Simulation summary

At the vdW-DF3-opt2 level, BiMgNaSeSr (P4/nmm) shows a net moment of 0.00 μB per atom.

According to r²SCAN+U, CuMgO2 (I41/amd) has a largest atomic moment of 0.69 μB, a magnetisation of 0.00 T and a lead of parallel spins over the best other order of -4.1 meV per magnetic atom.

At the diffusion Monte Carlo on cohesion (with LDA's fixed nodes) level, CF2Sc2 (P-3m1) shows a cohesive energy by diffusion Monte Carlo of 6.02 eV per atom.

At the PBEsol+DMFT at 600 K with a fixed double counting level, Ti3W (P2_1/m) shows a magnetic ions' share of the states at the poorer edge of the gap by DMFT, taken as 0 if there is no gap or a wide band sets it of 0.00 %.